## GaN(0001)-2×2, N adatom structure, H-covered, neutral P atom on N's site, 1.05 nm² cell
rev-vdW-DF2//r2SCAN+rVV10 results
remark: r2SCAN+rVV10 missed its lab check
segregation energy from the sixth atomic layer to an adatom's place (negative if favourable): -2.23 eV
segregation energy from the sixth atomic layer to the second atomic layer (negative if favourable): -2.78 eV
segregation energy from the sixth atomic layer to the fourth atomic layer (negative if favourable): -0.23 eV